First-principles data

compound & space group & theory & result \\
\hline
stillwellite-type BaBPO5 & - & r2SCAN & rms displacement at 298 K (O, c) 0.091 Å; rms displacement at 298 K (O, perpendicular to c) 0.103 Å \\
Cr2Ag5F12 & C2/m, no. 12 & r2SCAN+U & rms displacement at 298 K (F, a) 0.148 Å; rms displacement at 298 K (F, b) 0.130 Å; rms displacement at 298 K (F, c) 0.177 Å \\
GdSO4F & Pnma, no. 62 & r2SCAN & rms displacement at 298 K (O, a) 0.114 Å; rms displacement at 298 K (O, b) 0.134 Å; rms displacement at 298 K (O, c) 0.096 Å; rms displacement at 298 K (F, a) 0.080 Å; rms displacement at 298 K (F, b) 0.196 Å; rms displacement at 298 K (F, c) 0.103 Å \\
MgAs2O6 & P-31m & r2SCAN & rms displacement at 298 K (Mg, c) 0.073 Å; rms displacement at 298 K (Mg, perpendicular to c) 0.077 Å; rms displacement at 298 K (As, c) 0.062 Å; rms displacement at 298 K (As, perpendicular to c) 0.050 Å; rms displacement at 298 K (O, c) 0.069 Å; rms displacement at 298 K (O, perpendicular to c) 0.065 Å \\
SnCd2SiAs4 & I-42m, no. 121 & r2SCAN+rVV10 & rms displacement at 298 K (As, c) 0.101 Å; rms displacement at 298 K (As, perpendicular to c) 0.109 Å \\
CoP2O6 & C2/c, no. 15 & r2SCAN+U & rms displacement at 298 K (Co, a) 0.071 Å; rms displacement at 298 K (Co, b) 0.081 Å; rms displacement at 298 K (Co, c) 0.078 Å; rms displacement at 298 K (P, a) 0.068 Å; rms displacement at 298 K (P, b) 0.077 Å; rms displacement at 298 K (P, c) 0.066 Å \\
MnPO3F·2H2O & P-1, no. 2 & r2SCAN+U+rVV10 & rms displacement at 298 K (Mn, a) 0.095 Å; rms displacement at 298 K (Mn, b) 0.100 Å; rms displacement at 298 K (Mn, c) 0.112 Å; rms displacement at 298 K (H, a) 0.194 Å; rms displacement at 298 K (H, b) 0.172 Å; rms displacement at 298 K (H, c) 0.222 Å \\
Ta3Ge & P42/n & r2SCAN & rms displacement at 298 K (Ta, c) 0.060 Å; rms displacement at 298 K (Ta, perpendicular to c) 0.061 Å; rms displacement at 298 K (Ge, c) 0.061 Å; rms displacement at 298 K (Ge, perpendicular to c) 0.063 Å \\
NiTaTe5 & Cmcm, no. 63 & r2SCAN+rVV10 & rms displacement at 298 K (Ni, a) 0.086 Å; rms displacement at 298 K (Ni, b) 0.110 Å; rms displacement at 298 K (Ni, c) 0.080 Å; rms displacement at 298 K (Ta, a) 0.074 Å; rms displacement at 298 K (Ta, b) 0.090 Å; rms displacement at 298 K (Ta, c) 0.076 Å \\
MnSr2SbO6 & I4/m, no. 87 & r2SCAN+U & rms displacement at 298 K (Sr, c) 0.084 Å; rms displacement at 298 K (Sr, perpendicular to c) 0.079 Å; rms displacement at 298 K (Mn, c) 0.074 Å; rms displacement at 298 K (Mn, perpendicular to c) 0.053 Å; rms displacement at 298 K (Sb, c) 0.053 Å; rms displacement at 298 K (Sb, perpendicular to c) 0.052 Å \\
AgInGeSe4 & I-4 & r2SCAN+rVV10 & rms displacement at 298 K (Se, c) 0.139 Å; rms displacement at 298 K (Se, perpendicular to c) 0.126 Å \\
Ba2Na3B6O12F & P63/m, no. 176 & r2SCAN & rms displacement at 298 K (O, c) 0.145 Å; rms displacement at 298 K (O, perpendicular to c) 0.103 Å; rms displacement at 298 K (F, c) 0.117 Å; rms displacement at 298 K (F, perpendicular to c) 0.121 Å \\
ReKF8 & P4/nmm, no. 129 & r2SCAN & rms displacement at 298 K (K, c) 0.196 Å; rms displacement at 298 K (K, perpendicular to c) 0.173 Å; rms displacement at 298 K (Re, c) 0.120 Å; rms displacement at 298 K (Re, perpendicular to c) 0.127 Å; rms displacement at 298 K (F, c) 0.202 Å; rms displacement at 298 K (F, perpendicular to c) 0.181 Å \\
V2PtBaO8 & P-3, no. 147 & r2SCAN & rms displacement at 298 K (Ba, c) 0.090 Å; rms displacement at 298 K (Ba, perpendicular to c) 0.120 Å; rms displacement at 298 K (Pt, c) 0.078 Å; rms displacement at 298 K (Pt, perpendicular to c) 0.064 Å; rms displacement at 298 K (V, c) 0.083 Å; rms displacement at 298 K (V, perpendicular to c) 0.074 Å \\
orthorhombic BeSiN2 & Pna21, no. 33 & r2SCAN & rms displacement at 298 K (Be, a) 0.065 Å; rms displacement at 298 K (Be, b) 0.064 Å; rms displacement at 298 K (Be, c) 0.065 Å; rms displacement at 298 K (Si, a) 0.047 Å; rms displacement at 298 K (Si, b) 0.047 Å; rms displacement at 298 K (Si, c) 0.048 Å \\
LaB5O9 & P21/c & r2SCAN & rms displacement at 298 K (La, a) 0.069 Å; rms displacement at 298 K (La, b) 0.074 Å; rms displacement at 298 K (La, c) 0.070 Å; rms displacement at 298 K (B, a) 0.071 Å; rms displacement at 298 K (B, b) 0.075 Å; rms displacement at 298 K (B, c) 0.072 Å \\